Calculated properties

We ran HSE06 ΔSCF on r2SCAN+rVV10 geometries on a C atom (bonded to 3 H and N; one of 8 alike) of intact adsorbed Hf(NMe2)4 on hydroxylated (-111) surface of monoclinic HfO2 (2.3 terminal OH/nm², 2.3 bridging OH/nm², 2.3 H2O/nm²) (areal coverage of 0.76 per square nanometer) (remark: its lab check passed, but had no case like this; at best metastable, as a reacted form is lower; a bond of the surface opens) and found that its EB(C 1s) (adsorbate-free surface E_vac = 0, calibrated to one experimental line) is 290.09 eV.

We ran PBEsol ΔSCF on r2SCAN+rVV10 geometries on a surface C atom (bonded to 3 H, and to C of the adsorbate; 1.3 Å below the adsorbate-free surface's top heavy atom) beside reacted C2H2 (turned into C3H5 (with CH3 from the slab, on Si)) on α-cristobalite SiO2(101) surface with 2.4 OSi(CH3)3 and 2.4 OH groups per nm² (areal coverage of 0.61 per square nanometer) (remark: its lab check passed, but had no case like this; one of several forms of this termination; other products may be lower) and found that its EB(C 1s) (adsorbate-free surface E_vac = 0, calibrated to one experimental line) is 289.30 eV.

We ran HSE06 ΔSCF on r2SCAN+rVV10 geometries on a C atom (in C5H16NSi2; bonded to 3 H and Si; one of 5 alike) of reacted SiMe3(NHSiMe3) (split into C5H16NSi2 (on N and Si) and CH3 (on Si)) on bare β-Si3N4 (0001) surface (areal coverage of 0.67 per square nanometer) (remark: its lab check passed, but had no case like this; the surface is metastable, as it has a lower form; other products may be lower) and found that its EB(C 1s) (adsorbate-free surface E_vac = 0, calibrated to one experimental line) is 289.97 eV.